DFT results

Task: estimate the rev-vdW-DF2 result for the band of the bend of SiH bonded to three Si (4 modes per cell) at the reacting site before the step SiH2Cl2(g) → SiHCl2* + H* (at two neighbouring top atoms (bare Si and bare Si)) on Si(111) covered with hydrogen except at the reacting site (1.2 nm² per periodic cell).
Answer: harmonic band position averaged over modes with intensities as weights 603 cm-1

Task: estimate the r2SCAN+rVV10 result for the band of the antisymmetric C-H stretch of CH3 bonded to N (the lower in wavenumber of 2 such; 5 modes per cell) at the reacting site after the step O-H* + HfCp(NMe2)3 → O-Hf(C5H5)(NMe2)2* + HNMe2 on α-cristobalite SiO2(101) with 4.9 single silanols per nm² (1.6 nm² cell) (remark: such values missed their lab check in r2SCAN+rVV10; the product may have lower forms).
Answer: harmonic band position averaged over modes with intensities as weights 3005 cm-1, anharmonic wavenumber ν̃_anh (Morse approximation) 2873 cm-1 and harmonic frequency with H replaced by D 2225 cm-1